| compound | system | functional | remark | result |
|---|---|---|---|---|
| ZnTe | Cd substitutional on Zn, electrically neutral | PBEsol | a lower structure may have been missed; this charge state may not be the stable one | isotropic on-site force constant of Cd 5.7 eV/Å² |
| 4H-SiC | Cd substitutional on Si, 4H polytype, -2 charge state at the silicon h site | PBEsol | from a small supercell, whose images affect the defect strongly | on-site IFC of Cd (softest axis) 15.3 eV/Å²; middle eigenvalue of the on-site force-constant matrix of Cd 15.6 eV/Å²; on-site force constant of Cd along the stiffest direction 15.6 eV/Å² |